DFT results

Crystal  Case  Method  Remark  Stable charge across the gap of monolayer MoS2 [e]
an O vacancy near the interface of amorphous Al2O3 on monolayer MoS2  2.8 Å into the amorphous Al2O3 from interface 2, at a site bonded to 3 Al  r2SCAN+rVV10  one site in one model; shallow levels aren't counted; a nearby site is lower; a lower state of another sort isn't counted; a lower structure may be missing  2